When SrZn$_{2}$InGa intermetallic [Imm2] is calculated with r²SCAN, the bulk modulus is 56 GPa. When Y8IrS3 [P63mc] is calculated with r2SCAN+rVV10, the distance between the nearest yttrium and iridium atoms is 2.70 Å and the distance between the nearest yttrium and sulfur atoms is 2.73 Å. When CrP [P63/mmc] is calculated with r²SCAN, the intraband plasma frequency is 2.79 eV, the rms Fermi velocity ⟨v_F²⟩^(1/2) is 3.12 ×10⁵ m/s, the product of electrical resistivity ρ and carrier mean free path λ is 23.8 ×10⁻¹⁶ Ω m², the plasma frequency along the direction where it is lowest is 2.22 eV, the ω$_{p}$,max is 3.68 eV and the resistivity–mean free path product along the best axis is 12.3 ×10⁻¹⁶ Ω m². We ran r²SCAN on nickel aluminum chromium sulfide (NiAlCr$_{4}$S$_{8}$) [F-43m] and found that its energy offset ΔE to the next same-spin valence band is 0.00 eV.